First-principles data

hexagonal ZnRbSb (P6₃/mmc) | GGA-PBEsol | θD from the mean sound velocity 210.7 K
orthorhombic Ag₂SiSe₃ (Cmc2₁) | PET-OMat-S (machine-learned potential) | θD from the mean sound velocity 185.0 K
monoclinic Ni₂CoAu₃O₆ (C2/m) | SevenNet-l3i5 (machine-learned potential) (remark: not the ground state) | θD from the mean sound velocity 260.0 K
orthorhombic AlIn₂As₃ (C222₁) | PET-OMat-S (machine-learned potential) | θD from the mean sound velocity 270.4 K
hexagonal Nb₂LiNaO₄ (P-6m2), superlattice, 2/2 stacking | GGA-PBEsol | θD from the mean sound velocity 659.7 K
tetragonal ThHfBr₈ (I-4m2) | GGA-PBEsol | θD from the mean sound velocity 197.1 K
monoclinic SnSr₂SiGe (Pm) | GGA-PBEsol | θD from the mean sound velocity 265.0 K
tetragonal SnCd₂GeN₄ (I-4) | HSE06 hybrid DFT | θD from the mean sound velocity 422.3 K
monoclinic GaIn₅As₂P₄ (C2) | PET-OMAD-S (machine-learned potential) | θD from the mean sound velocity 278.7 K
monoclinic Cs₅HBr₄ (C2/m) | SevenNet-l3i5 (machine-learned potential) | θD from the mean sound velocity 124.5 K
tetragonal SnAlMn (I4mm) | HSE06 hybrid DFT | θD from the mean sound velocity 483.5 K
rhombohedral In₂BaP₂ (R-3m) | r2SCAN meta-GGA | θD from the mean sound velocity 282.3 K
rhombohedral CdMgO₂ (R3m) | SevenNet-0 (machine-learned potential) | θD from the mean sound velocity 331.5 K
rhombohedral In₂ScYN₄ (R-3m) | GGA-PBEsol | θD from the mean sound velocity 530.2 K
tetragonal Cd₅SSe₄ (I-4) | GGA-PBEsol | θD from the mean sound velocity 188.7 K
Ga3PAsSb (C2221) | PET-OMAD-S (machine-learned potential) | θD from the mean sound velocity 309.9 K
Rb2ZrClI3Br2 (Cm) | GGA-PBEsol | θD from the mean sound velocity 106.4 K
monoclinic Au₃Li₃H₄F₂ (Cm) | SevenNet-l3i5+D3(BJ) (machine-learned potential) | θD from the mean sound velocity 159.0 K
orthorhombic CdBeSeTe (I2₁2₁2₁) | r2SCAN meta-GGA | θD from the mean sound velocity 250.7 K
rhombohedral Si₄GeSn₃ (R3m) | GGA-PBEsol | θD from the mean sound velocity 283.7 K
trigonal ZnH₂CdO₂Cl₂ (P3m1) | DFT-LDA | θD from the mean sound velocity 270.3 K
tetragonal Sn₂Zn₄Cd₃Mg₃ (I4/mmm) | PET-OMAD-S (machine-learned potential) | θD from the mean sound velocity 181.2 K
GeSi9C2 (Pmm2) | HSE06 hybrid DFT | θD from the mean sound velocity 690.7 K
CuCNTe (R3m) | GGA-PBEsol | θD from the mean sound velocity 223.1 K
orthorhombic Mo₄Nb₃Ta (Pmmm) | GGA-PBEsol | θD from the mean sound velocity 378.0 K
cubic PbHg₃S₄ (P-43m) | PET-OMAD-S (machine-learned potential) | θD from the mean sound velocity 110.5 K
trigonal CdTlSbCl₆ (P312) | GGA-PBEsol | θD from the mean sound velocity 128.2 K
orthorhombic Nb₃TaAsN₃ (Pmm2) | GGA-PBEsol | θD from the mean sound velocity 480.6 K
monoclinic SnHgCu₂SSe₃ (Cm) | GGA-PBEsol | θD from the mean sound velocity 216.8 K
monoclinic SnTi₂Ca₂O₈ (C2/m) | GGA-PBEsol | θD from the mean sound velocity 458.4 K
rhombohedral PbBaTe₂ (R-3m) | GGA-PBEsol | θD from the mean sound velocity 170.6 K
trigonal ScLiCs₂Cl₆ (P-3m1) | GGA-PBEsol | θD from the mean sound velocity 159.5 K